Compound & Symmetry & System & Method & Remark & Result \\
\hline
TaNb3AsP3 & Pmm2 & - & PBE & - & electronic density of states near the Fermi level (within about 0.4 eV) 0.244 states/eV per atom \\
Ti3NiSi4 & Pm & neutral missing Ti atom (v_{Ti}) (8-fold site), 32-atom cell & LDA & doubtful: the average over energy may be far from the value at the Fermi level itself, and can even change the other way & electronic density of states near the Fermi level (within about 0.4 eV) 0.571 states/eV per atom \\
Mo2N & P6_3/mmc & neutral interstitial C atom (C_{i}), 24-atom cell & PW91 & - & electronic density of states near the Fermi level (within about 0.4 eV) 0.529 states/eV per atom \\
WCrTe4 & P-6m2 & - & rev-vdW-DF2 & - & electronic density of states near the Fermi level (within about 0.4 eV) 0.405 states/eV per atom; spin polarization around the Fermi energy 39.12 %; highest spin magnetic moment among all atomic sites 2.288 μ_B \\
Ni4AgCuSn2 & R-3m & Ni-site Mn (Mn_{Ni}) (next to 3 Ag, 1 Cu, 6 Ni and 4 Sn), 6.25% Mn & PBE & - & electronic density of states near the Fermi level (within about 0.4 eV) 0.587 states/eV per atom; spin polarization around the Fermi energy -7.78 %; total spin moment per cell 3.67 μ_B; highest spin magnetic moment among all atomic sites 3.439 μ_B \\
ordered Ta0.5Nb0.5C & P-6m2 & C-site P (P_{C}) (next to 3 Nb and 3 Ta), under +1.5% of biaxial strain in the (0001) plane, 25% P & WC & - & electronic density of states near the Fermi level (within about 0.4 eV) 0.639 states/eV per atom \\
Mg2PdAg & P4/mmm & Ag-site Pb (Pb_{Ag}), 1 in 8 & vdW-DF2 & - & electronic density of states near the Fermi level (within about 0.4 eV) 0.321 states/eV per atom \\
Zr2AuSe4 & Fd-3m & - & PBEsol & doubtful & electronic density of states near the Fermi level (within about 0.4 eV) 0.402 states/eV per atom \\
Ta2NbC3 & P-3m1 & - & PBEsol & - & electronic density of states near the Fermi level (within about 0.4 eV) 0.318 states/eV per atom \\
Ta5NbN3 & Cm & neutral Nb-on-Ta antisite (Nb_{Ta}) (site 3 of 3), 27-atom cell & PBE & - & electronic density of states near the Fermi level (within about 0.4 eV) 0.381 states/eV per atom \\
ordered W0.5Mo0.5 & Amm2 & - & r²SCAN & - & electronic density of states near the Fermi level (within about 0.4 eV) 0.504 states/eV per atom \\
ordered TiGe0.25Si1.75 & C2 & Si-site Al (Al_{Si}) (site 5 of 5), 14.3% Al & LDA & - & electronic density of states near the Fermi level (within about 0.4 eV) 0.427 states/eV per atom \\